DFT results

Formula  System  Method  Remark  Result
a-In2O3  In atom (bonded to 6 O; 3.73 Å from the defect) at an O vacancy holding two H (charge 0; as two H on metals; the missing O was bonded to 4 In; nearest metals In at 2.0 Å, In at 2.2 Å, In at 2.3 Å, In at 2.6 Å and In at 3.7 Å)  DFT (r2SCAN)  such values missed their lab check, which had only other elements; a learned potential made the glass  ¹¹⁵In NQCC (C_Q) -111 MHz; EFG tensor asymmetry 0.79
InGaZnO4 in a low-density amorphous state at 5.24 g/cm³  In atom (bonded to 4 O and 1 H; to 5 O without the defect; 2.09 Å from the defect) at an O vacancy holding one H (charge -1; as H on metal; the missing O was bonded to 1 In and 2 Zn; nearest metals In at 1.7 Å, Zn at 1.8 Å, Zn at 1.9 Å, Zn at 2.5 Å and Zn at 3.2 Å)  LAK on r2SCAN geometries  such values missed their lab check, which had only other elements; a learned potential made the glass; metals trap two of the electrons, and in HSE06 such forms are almost never as stable as charge +1  ¹¹⁵In NQCC (C_Q) -223 MHz
a-In-Ga-O (cation ratio In:Ga = 1:2)  In atom (bonded to 6 O; 3.77 Å from the defect) at an O vacancy holding one H (charge +1; as H on metal; the missing O was bonded to 1 In and 3 Ga; nearest metals Ga at 2.1 Å, Ga at 2.1 Å, In at 2.2 Å, Ga at 2.4 Å and Ga at 3.2 Å)  LAK on r2SCAN geometries  such values missed their lab check, which had only other elements; a learned potential made the glass; the sign means little, as η is near 1  ¹¹⁵In NQCC (C_Q) -237 MHz
amorphous phase of In-Ga-Zn-O with 10:1:1 cation stoichiometry  In atom (bonded to 6 O; 3.98 Å from the defect) at interstitial H (charge -1; as a hydroxyl; nearest metals Zn at 2.5 Å, In at 2.6 Å, In at 2.7 Å, In at 3.4 Å and In at 3.6 Å)  DFT (r2SCAN)  such values missed their lab check, which had only other elements; a learned potential made the glass; it may ionize in a larger cell; metals trap two of the electrons, and in HSE06 such forms are almost never as stable as charge +1; includes a lasting rearrangement of the glass  ¹¹⁵In NQCC (C_Q) -252 MHz; EFG tensor asymmetry 0.46